Simulation summary

According to PBEsol, substitutional Mn on the Cd site (site 2 of 4) in Mg2Cd4S5Se (#8) (1 out of 12) has an energy of substitution of 0.48 eV. At the PBEsol level, substitutional Zn on the Mg site in Mg2WRh3 (#123) (1 out of 8) shows an energy of substitution of -0.08 eV. At the LDA level, Mg substituting for Al in NbRu2Al (Fm-3m) (1 in 8) (remark: doubtful: it includes the strain energy of another functional's geometry) shows an energy of substitution of 1.49 eV. According to PBEsol, substitutional Pt on the Co site in Ti4CoAl3 (#8) (1 out of 5) has an energy of substitution of -1.32 eV. According to PET-OMat-S (machine-learned potential), Cu substituting for Ni in Rh2NiSn (Fm-3m) (1 in 8) has an energy of substitution of -0.40 eV. According to r2SCAN, substitutional S on the O site in La2Cd2PSbO2 (#99) (1 out of 8) (remark: doubtful) has an energy of substitution of 3.55 eV. According to PBEsol, substitutional Sc on the Ca site in SrCa2Mg9 (#166) (1 out of 8) has an energy of substitution of 0.67 eV. At the r2SCAN level, substitutional Er on the Sn site in ilmenite CdSnO3 (#148) (1 out of 8) shows an energy of substitution of -3.03 eV. According to PET-MAD-S 1.6 (machine-learned potential), substitutional Pt on the Ir site in RuIrNi2Al4 (#166) (1 out of 4) has an energy of substitution of -0.12 eV. At the r2SCAN level, substitutional Cd on the Ir site in Ca4IrO6 (#167) (1 out of 4) shows an energy of substitution of 0.72 eV. According to PBEsol, Cl substituting for O in rhombohedral BiFeO3 (R3c) (1 in 18) has an energy of substitution of 2.05 eV. At the PET-MAD-S 1.6 (machine-learned potential) level, Si substituting for As in BaPt2As2 (I4/mmm) (1 in 10) shows an energy of substitution of -0.02 eV. At the AM05 level, substitutional Si on the As site in CsZnAs (#12) (1 out of 12) (remark: doubtful: it includes the strain energy of another functional's geometry) shows an energy of substitution of 1.89 eV. According to r2SCAN, substitutional K on the Nb site in A15 Nb3Ge (1 out of 24) has an energy of substitution of 4.58 eV. At the PBEsol level, substitutional Sb on the Nb site in Ca5NbN4F2 (#38) (1 out of 4) shows an energy of substitution of 4.00 eV. According to r2SCAN, substitutional Si on the Ge site in Cu2CdGeSe2Te2 (#5) (1 out of 4) has an energy of substitution of -0.21 eV. At the SG4 level, substitutional Mo on the Nb site (site 3 of 3) in Ta7Nb5 (#65) (1 out of 10) (remark: doubtful: it includes the strain energy of another functional's geometry) shows an energy of substitution of -0.25 eV. According to HSE06, Hf substituting for Y (14-fold site) in Y4RuPt3 (P4/mmm) (1 in 16) has an energy of substitution of -0.21 eV. At the HSE06 level, Ga substituting for Ge in Cu2GeTe3 (Cc) (1 in 6) shows an energy of substitution of -0.77 eV. According to MACE-MPA-0 (machine-learned potential), Mg substituting for Mo (15-fold site) in Mo5Si3 (C2/c) (1 in 20) has an energy of substitution of 0.89 eV. At the r2SCAN level, substitutional Mn on the W site in h-WO3 (#191) (1 out of 6) (remark: doubtful) shows an energy of substitution of 6.26 eV. At the r2SCAN level, substitutional Fe on the Ni site in PtNiCu2 (#139) (1 out of 8) (remark: doubtful: the cells may be in different spin or electronic states, so their differences needn't come from the stated change) shows an energy of substitution of -0.43 eV. According to r2SCAN+SOC, substitutional Rh on the Si site in Hf2Si (#140) (1 out of 8) (remark: doubtful: it includes the strain energy of another functional's geometry) has an energy of substitution of 1.26 eV. According to r2SCAN, substitutional Al on the Mg site in MgHf2In3 (#65) (1 out of 6) has an energy of substitution of 0.16 eV. At the PET-OMAD-S (machine-learned potential) level, substitutional P on the Si site (site 4 of 7) in ordered Sn0.125Si0.875 (#25) (1 out of 28) shows an energy of substitution of 0.23 eV. At the MACE-MPA-0 (machine-learned potential) level, Co substituting for Ni (site 3 of 3) in Mn2Ni5Ge (Pbam) (1 in 20) shows an energy of substitution of 0.29 eV. According to HSE06, substitutional Cd on the Ag site (6-fold site) in AgTeO3 (#11) (1 out of 8) (remark: doubtful: it includes the strain energy of another functional's geometry) has an energy of substitution of -0.25 eV. At the PET-OMAD-S (machine-learned potential) level, substitutional Al on the Ge site in La4GeTe3 (#65) (1 out of 4) shows an energy of substitution of 1.38 eV. According to PET-OMat-S (machine-learned potential), Co substituting for Ni (site 2 of 7) in Ni13Cu3 (Amm2) (1 in 26) has an energy of substitution of 0.05 eV. At the r2SCAN+rVV10 level, substitutional Y on the La site in LaAuPb (#36) (1 out of 8) (remark: doubtful: it includes the strain energy of another functional's geometry) shows an energy of substitution of 0.30 eV. At the SCAN+rVV10 level, substitutional vanadium on the Mo site (site 1 of 2) in beta-Gd2Mo3O12 (#113) (1 out of 6) (remark: doubtful: it includes the strain energy of another functional's geometry) shows an energy of substitution of 1.19 eV. According to LDA, a Mg substitutional in Si-III (1 out of 64) (remark: doubtful: it includes the strain energy of another functional's geometry) has an energy of substitution of 0.91 eV.